| crystal | case | functional | density of states N(E) averaged over approximately E$_F$ ± 0.2 eV [states/eV per atom] | largest local magnetic moment (spin contribution) [μ_B] | binding energy per unit area between the two layers [J/m²] |
|---|---|---|---|---|---|
| Ga$_2$Mn$_2$Se$_5$ | two-dimensional structure, parallel bilayer, Se-on-Ga stacking | rVV10 | 0.284 | 4.263 | 0.346 |